First-principles data

r²SCAN run on CuBC4N4 (P-43m), Ga substituting for Cu, 1 in 4 finished: length of lattice vector a = 5.373 angstrom, average bond length at the dopant site (4 nearest neighbors) = 1.867 angstrom, relative change in mean atomic volume = -0.669 %
GGA-PBEsol run on PuCo₂ (Fd3̄m) (remark: doubtful) finished: length of lattice vector a = 6.922 angstrom; vs expt.: a = 7.081 Å (Cu2Mg type)
r²SCAN run on V2W3CN4 (Amm2), O substituting for N (site 3 of 4), 1 in 20 finished: length of lattice vector a = 2.777 angstrom, unit cell dimension b = 2.839 angstrom, lattice parameter c = 24.43 angstrom, average bond length at the dopant site (6 nearest neighbors) = 2.162 angstrom, relative change in mean atomic volume = 0.170 %
r²SCAN run on MgRh₃B (C2), point defect Zn_Mg, sublattice concentration 1/6 finished: length of lattice vector a = 5.596 angstrom, unit cell dimension b = 8.151 angstrom, lattice parameter c = 2.880 angstrom, average distance from the impurity site to its closest neighbour = 2.365 angstrom, relative change in mean atomic volume = -0.599 %
r²SCAN run on Ir₃Cu₂ (R3̄m) finished: length of lattice vector a = 2.687 angstrom, lattice parameter c = 32.00 angstrom, theoretical density = 17.52 g cm⁻³, mean NN distance = 2.627 angstrom, minimum atomic pair distance r_min = 2.621 angstrom
r²SCAN run on Zn₁₆CS₁₅ (P3m1) finished: length of lattice vector a = 7.563 angstrom, lattice parameter c = 12.33 angstrom
GGA-PBEsol run on Tl₅F₃Br₂ (C2/m), point defect S_F (4-fold site), sublattice concentration 1/9 finished: length of lattice vector a = 14.69 angstrom, unit cell dimension b = 4.220 angstrom, lattice parameter c = 10.05 angstrom, average bond length at the dopant site (4 nearest neighbors) = 2.821 angstrom, relative change in mean atomic volume = -1.827 %
r²SCAN run on Pd2AgZn (Fm-3m) finished: length of lattice vector a = 6.221 angstrom
r²SCAN run on BaCdP₂O₇ (P1̄) finished: length of lattice vector a = 5.668 angstrom, unit cell dimension b = 7.048 angstrom, lattice parameter c = 7.654 angstrom
rev-vdW-DF2 run on Se₂Te (C2) (remark: doubtful) finished: length of lattice vector a = 7.333 angstrom, unit cell dimension b = 4.129 angstrom, mean NN distance = 2.570 angstrom, Te–neighbour distance averaged over the 2 closest atoms = 2.687 angstrom
r²SCAN run on ZrCo₆Ge₆ (Immm), point defect As_Ge (site 3 of 3), sublattice concentration 1/12 finished: length of lattice vector a = 5.040 angstrom, unit cell dimension b = 7.654 angstrom, lattice parameter c = 8.707 angstrom, average bond length at the dopant site (6 nearest neighbors) = 2.393 angstrom, relative change in mean atomic volume = 0.106 %
r2SCAN+D3(BJ) run on TaW₃S₄Se₄ (Cm), point defect As_Se (site 4 of 4), sublattice concentration 1/8 finished: length of lattice vector a = 25.36 angstrom, unit cell dimension b = 3.261 angstrom, lattice parameter c = 5.670 angstrom, average bond length at the dopant site (3 nearest neighbors) = 2.575 angstrom, relative change in mean atomic volume = -0.278 %
r²SCAN run on Sr4Pd6Cu2SnSb7 (Imm2), far pair finished: length of lattice vector a = 9.257 angstrom, unit cell dimension b = 9.363 angstrom, lattice parameter c = 21.50 angstrom, closest separation of the Sn atom pair = 6.583 angstrom
r²SCAN run on Ta₃WSe₈, free-standing 2D crystal finished: length of lattice vector a = 3.432 angstrom, unit cell dimension b = 11.90 angstrom, thickness excluding van der Waals radii = 3.377 angstrom
r²SCAN run on CaAg5In (I-4m2) finished: length of lattice vector a = 7.170 angstrom, lattice parameter c = 5.496 angstrom
r²SCAN run on M-type YTaO₄, point defect Au_Ta, sublattice concentration 1/4 finished: length of lattice vector a = 6.913 angstrom, unit cell dimension b = 10.89 angstrom, lattice parameter c = 5.062 angstrom, average bond length at the dopant site (4 nearest neighbors) = 1.993 angstrom, relative change in mean atomic volume = 0.365 %